Simulation summary

Calculations on the (110) surface of Ba2LaAu (P4mm) (11.1 Å film) with PBEsol yield a density of states within about 0.2 eV of the Fermi level of 1.481 states/eV per atom. Calculations on the (010) surface of Fe5Ga (C2/m) (8.0 Å film) with LDA yield a density of states within about 0.2 eV of the Fermi level of 0.988 states/eV per atom, a spin polarisation near the Fermi level of -29.16 % and a largest spin moment on one atom of 2.477 μB. Calculations on a neutral C interstitial defect in orthorhombic Ta2O5 (Cmmm, no. 65) (28-atom cell, from the pure elements) with r2SCAN yield a formation energy of 3.75 eV. With PBEsol, we obtain for neutral Al on the Sb site in orthorhombic Al4PAsSb2 (Amm2, no. 38) (48-atom cell, from the pure elements) a formation energy of 2.44 eV. With HSE06, we obtain for a neutral Pd-on-Al antisite in Y3PdNiCuAl3 (P3) (27-atom cell) a density of states within about 0.4 eV of the Fermi level of 0.534 states/eV per atom. With PBEsol+DMFT, we obtain for Ti3S4Te2 (C2/m) a largest lasting moment of a d shell in the paramagnet of 0.088 μB, a largest instantaneous moment of a d shell of 1.514 μB and a mass enhancement of the quasiparticles of 1.123. With HSE06, we obtain for the tetragonal GaAl4As4Sb (100) surface (I-4m2, no. 119) (4.1 Å film) an ionization potential of 5.49 eV. With SevenNet-l3i5 (machine-learned potential), we obtain for the hexagonal KCuTe (11-20) surface (P-6m2, no. 187) (19.7 Å film) a surface energy of 0.33 J/m². Calculations on substitutional Mg on the Zn site in LN-type ZnSnO3 (1 in 8) with r2SCAN+D3(BJ)-ATM yield a calculated widest gap near the Fermi level of 2.151 eV and a calculated gap between filled and empty levels of 2.151 eV. As measured, undoped ZnSnO3 (R3c) has a band gap of 3.4 eV. With PBEsol, we obtain for the tetragonal TiTaIr2 (110) surface (P4/mmm, no. 123) (10.2 Å film) a surface energy of 2.78 J/m². Calculations on substitutional Bi on the Y site in M-YTaO4 (C2/c, no. 15) (1 in 8) with PBEsol yield a substitution energy of 6.56 eV. Calculations on neutral Mg on the Sr site in trigonal SrMg5Bi4 (P-3m1, no. 164) (40-atom cell) with PBE0 yield a calculated widest gap near the Fermi level of 0.828 eV and a calculated gap between filled and empty levels of 0.828 eV. With r2SCAN+SOC, we obtain for the rhombohedral VMo4 (0001) surface (R-3m, no. 166) (13.4 Å film) a density of states within about 0.2 eV of the Fermi level of 0.817 states/eV per atom. With HSE06, we obtain for the tetragonal SrAuZn2Sn (100) surface (I4mm, no. 107) (8.9 Å film) (remark: doubtful) a density of states within about 0.2 eV of the Fermi level of 0.249 states/eV per atom. With HSE06, we obtain for substitutional Si on the B site (site 4 of 4) in trigonal AlB2P3 (P3m1, no. 156) (25% Si) a calculated gap between filled and empty levels of 0.000 eV. With r2SCAN, we obtain for a neutral Li interstitial defect in monoclinic GaAlBP3 (Cm, no. 8) (36-atom cell, from the pure elements) a formation energy of 0.94 eV. Calculations on the tetragonal LaScAl2 (110) surface (P4/mmm, no. 123) (10.0 Å film) with r2SCAN+SOC yield a surface energy of 1.02 J/m². Calculations on cubic SmN (Fm-3m, no. 225) with MACE-MPA-0 (machine-learned potential) yield a bulk modulus of 151 GPa. Calculations on the tetragonal Ta4WMo (110) surface (P4/mmm, no. 123) (6.8 Å film) with LDA yield a work function of 4.93 eV. With PBEsol, we obtain for the trigonal SrCoAsO6 (11-20) surface (P312, no. 149) (4.9 Å film) an electron affinity of 6.17 eV. Calculations on rhombohedral Cd6ZnS4Se3 (R3m, no. 160) with rVV10 yield a calculated widest gap near the Fermi level of 0.412 eV and a calculated gap between filled and empty levels of 0.412 eV. Calculations on the hexagonal K3Bi (0001) surface (P6_3/mmc, no. 194) (21.7 Å film) with MS1 yield an ionization potential of 2.37 eV. With HSE06, we obtain for tetragonal Sc4FeZn3 (P4/mmm, no. 123) a calculated band gap of 0.00 eV. Calculations on the orthorhombic Sb2OS2 (100) surface (Cmc2_1, no. 36) (7.7 Å film) with rSCAN (remark: doubtful: the cells may differ in a second way, such as a distortion that only some of them made, so their differences needn't come from the stated change) yield an ionization potential of 5.45 eV.